Computed values

Calculations on a free-standing rutile (P42/mnm) SnO<sub>2</sub>(110) slab with 4 cation layers (2×1 supercell, on each face 1 × (3 O → 2 N) per 43 Å²) with one-shot HSE06 on r²SCAN+rVV10 orbitals and geometries (remark: this method missed its lab check; the k-mesh can miss a band edge) yield an ionisation energy (from the bulk band edge, mean of both faces) of 8.66 eV. With one-shot HSE06 on r²SCAN+rVV10 orbitals and geometries, we obtain for a free-standing (011) film of 8 cation layers cut from monoclinic (P21/c) Hf0.5Zr0.5O2 (Hf and Zr in alternate planes, with 3 HF taken up on each face per 38 Å² cell) (remark: not checked against measurements; sensitive to the arrangement of H; the k-mesh can miss a band edge) an ionisation energy (face with the higher vacuum level) of 8.67 eV, an ionisation energy (face with the lower vacuum level) of 8.61 eV, an electron affinity (face with the higher vacuum level) of 2.99 eV, an electron affinity (face with the lower vacuum level) of 2.93 eV and a computed band gap (counting any surface states) of 5.7 eV. With one-shot HSE06 on r²SCAN+rVV10 orbitals and geometries, we obtain for C2/m β-Ga<sub>2</sub>O<sub>3</sub> as a free-standing (-201) film of 6 cation layers ((2×1) cell, 1 × (O replaced by 2 Cl) on each face per 45 Å² cell, indexed on a 12.2 × 3.0 × 5.8 Å cell) (remark: not checked against measurements; the k-mesh can miss a band edge) an ionisation energy (mean of both faces) of 9.32 eV, an electron affinity (mean of both faces) of 5.30 eV and a computed band gap (counting any surface states) of 4.0 eV. Calculations on a free-standing HfO<sub>2</sub> slab (parent phase: non-polar orthorhombic Pbcn, orientation: (100), cation layers: 6) (hkl for a 4.9 × 5.7 × 5.2 Å cell, ε<sub>biax</sub> = -3%, bare) with HSE06 on r²SCAN+rVV10 geometries (remark: not checked against measurements; it may have no barrier to the lower form; only metastable; the k-mesh can miss a band edge) yield an ionisation energy (face with the higher vacuum level) of 7.89 eV, an ionisation energy (face with the lower vacuum level) of 7.64 eV, an electron affinity (face with the higher vacuum level) of 3.00 eV and an electron affinity (face with the lower vacuum level) of 2.75 eV. With HSE06 on r²SCAN+rVV10 geometries, we obtain for c-CeO<sub>2</sub>(100) (fluorite, Fm-3m, free-standing slab, 6 cation layers) (top and bottom surfaces each with 1 × (3 O exchanged for 2 N) per 29 Å² cell) (remark: this method missed its lab check; the k-mesh can miss a band edge) an ionisation energy (from the bulk band edge, mean of both faces) of 6.21 eV. Calculations on a freestanding ZrO<sub>2</sub> membrane with (100) faces and 6 cation layers, derived from the polar oIII polymorph (Pca2_1) (c is the polar axis, 1×2 cell, bare, 1 Mg substituting Zr plus 1 missing O per 51 Å² cell, in the film's middle layers) with one-shot HSE06 on r²SCAN+rVV10 orbitals and geometries (remark: not checked against measurements; the doped film is only metastable; the k-mesh can miss a band edge) yield an ionisation energy (face with the higher vacuum level) of 8.34 eV, an ionisation energy (face with the lower vacuum level) of 8.17 eV, an electron affinity (face with the higher vacuum level) of 3.30 eV, an electron affinity (face with the lower vacuum level) of 3.12 eV and a computed band gap (counting any surface states) of 5.0 eV. With r²SCAN+rVV10, we obtain for an M-phase (P21/c) ZrO<sub>2</sub> (010) film with 6 layers of metal ions and vacuum on both sides (2 H<sub>2</sub>O(ads) per side per cell, cell area 27 Å²) (remark: the same calculation in HSE06 missed its lab check; sensitive to the arrangement of H; the k-mesh can miss a band edge) an ionisation energy (from the bulk band edge, mean of both faces) of 6.07 eV. Calculations on a free-standing (001) film of 10 cation layers cut from rutile (P42/mnm) TiO2 (2×2 cell, with 3 × (O added as a peroxide) on each face per 84 Å² cell) with one-shot HSE06 on r²SCAN+rVV10 orbitals and geometries (remark: not checked against measurements; the k-mesh can miss a band edge) yield an ionisation energy (mean of both faces) of 7.67 eV. Calculations on a free-standing rock-salt (Fm-3m) ZnO(100) slab with 8 cation layers (2×2 slab model with a 36 Å² cross section, 2 H<sub>2</sub>O added to each of its two faces) with one-shot HSE06 on r²SCAN+rVV10 orbitals and geometries (remark: this method missed its lab check; sensitive to the arrangement of H; the k-mesh can miss a band edge) yield an ionisation energy (from the bulk band edge, mean of both faces) of 6.19 eV. With r²SCAN+rVV10, we obtain for an isolated GaN(10-10) slab of 6 cation planes built from the P6_3mc wurtzite phase (p(2×1), clean surfaces, 1 Al on Ga sites per 33 Å², dopants in the central layers) (remark: not checked against measurements; the k-mesh can miss a band edge) an ionisation energy (mean of both faces) of 5.94 eV, an electron affinity (mean of both faces) of 3.92 eV and a computed band gap (counting any surface states) of 2.0 eV. With one-shot HSE06 on r²SCAN+rVV10 orbitals and geometries, we obtain for a free-standing (10-10) film of 4 cation layers cut from hexagonal (P-3m1) La2O3 (indexed on a 3.9 × 3.9 × 6.1 Å cell, 2×1 cell, with 5 H2O taken up on each face per 48 Å² cell) (remark: this method missed its lab check; sensitive to the arrangement of H; the k-mesh can miss a band edge) an ionisation energy (from the bulk band edge, mean of both faces) of 6.23 eV. Calculations on a freestanding ZrO<sub>2</sub> membrane with (111) faces and 6 cation layers, derived from the polar oIII polymorph (Pca2_1) (polar c axis, 1 OH⁻ and 1 H⁺ on the positive and negative faces respectively, doping 2 La_Zr and 1 O vacancy per 46 Å², dopants at the negative-face surface cation layer) with one-shot HSE06 on r²SCAN+rVV10 orbitals and geometries (remark: not checked against measurements; includes a lasting rearrangement of the host; sensitive to the arrangement of H; the k-mesh can miss a band edge) yield an ionisation energy (polarization's positive face) of 7.29 eV, an ionisation energy (polarization's negative face) of 6.26 eV, an electron affinity (polarization's positive face) of 2.04 eV, an electron affinity (polarization's negative face) of 1.01 eV and a computed band gap (counting any surface states) of 5.3 eV. With one-shot HSE06 on r²SCAN+rVV10 orbitals and geometries, we obtain for a freestanding ZrO<sub>2</sub> membrane with (111) faces and 6 cation layers, derived from the polar oIII polymorph (Pca2_1) (P ∥ c, 1×2 supercell of area 92 Å², 2 OH⁻/H⁺ adsorbate pairs on the +/− polar faces, 2 Y on Zr sites plus 1 V_O, dopants in the first cation layer at the + face) (remark: not checked against measurements; sensitive to the arrangement of H; the k-mesh can miss a band edge) an ionisation energy (polarization's positive face) of 7.33 eV, an ionisation energy (polarization's negative face) of 7.05 eV, an electron affinity (polarization's positive face) of 1.82 eV, an electron affinity (polarization's negative face) of 1.54 eV and a computed band gap (counting any surface states) of 5.5 eV. With r²SCAN+rVV10, we obtain for an M-phase (P21/c) Hf<sub>0.5</sub>Zr<sub>0.5</sub>O<sub>2</sub> (111) film with 6 layers of metal ions and vacuum on both sides (Hf and Zr in alternate planes, bare, doped with 1 Ti for Hf per 49 Å² cell, dopants in the outermost cation layer) (remark: not checked against measurements; the k-mesh can miss a band edge) an ionisation energy (face near the dopants) of 7.42 eV, an ionisation energy (far face) of 7.18 eV, an electron affinity (face near the dopants) of 3.69 eV, an electron affinity (far face) of 3.45 eV and a computed band gap (counting any surface states) of 3.7 eV. With r²SCAN+rVV10, we obtain for a free-standing (101) film of 6 cation layers cut from tetragonal (P42/nmc) ZrO2 (indexed on a 3.6 × 3.6 × 5.2 Å cell, with 2 H2O taken up on each face, doped with 1 Ti for Zr per 45 Å² cell, dopants in the outermost cation layer) (remark: not checked against measurements; sensitive to the arrangement of H; the k-mesh can miss a band edge) an ionisation energy (face near the dopants) of 7.11 eV, an ionisation energy (far face) of 6.87 eV, an electron affinity (face near the dopants) of 3.42 eV, an electron affinity (far face) of 3.17 eV and a computed band gap (counting any surface states) of 3.7 eV. With one-shot HSE06 on r²SCAN+rVV10 orbitals and geometries, we obtain for an M-phase (P21/c) Hf<sub>0.5</sub>Zr<sub>0.5</sub>O<sub>2</sub> (001) film with 6 layers of metal ions and vacuum on both sides (Hf and Zr in alternate planes, 2×1 cell, bare, doped with 1 Ge for Hf per 53 Å² cell, dopants in the middle layers) (remark: not checked against measurements; the k-mesh can miss a band edge) an ionisation energy (face with the higher vacuum level before doping) of 8.77 eV, an ionisation energy (face with the lower vacuum level before doping) of 8.11 eV, an electron affinity (face with the higher vacuum level before doping) of 3.58 eV, an electron affinity (face with the lower vacuum level before doping) of 2.92 eV and a computed band gap (counting any surface states) of 5.2 eV.